Task: estimate the DFT (r2SCAN) result for RaNbO₃ (Pm-3m).
Answer: optical transmission window width above the lowest-energy plasmon 2.51 eV, spectral bandwidth of optical hyperbolicity 0.00 eV, chroma √(a*² + b*²) 76, lightness index L* 43, color coordinate a* 70 and b* 30

Task: estimate the DFT (r2SCAN) result for ThPt₂ (I4/mmm).
Answer: optical transmission window width above the lowest-energy plasmon 0.00 eV, spectral bandwidth of optical hyperbolicity 0.00 eV, chroma √(a*² + b*²) 4, lightness index L* 77, color coordinate a* 1 and b* 4

Q: What does r²SCAN+rVV10 give for Ca₂PtCuP₂ (P-6m2)?
A: The optical transmission window width above the lowest-energy plasmon is 0.00 eV, the spectral bandwidth of optical hyperbolicity is 0.67 eV, the chroma √(a*² + b*²) is 7, the lightness index L* is 68, the color coordinate a* is -2 and the b* is 7.

Q: What does r²SCAN+rVV10 give for CaPtN (Amm2)?
A: The optical transmission window width above the lowest-energy plasmon is 0.00 eV, the spectral bandwidth of optical hyperbolicity is 2.43 eV, the chroma √(a*² + b*²) is 0.00, the lightness index L* is 76, the color coordinate a* is 0.00 and the b* is 0.00.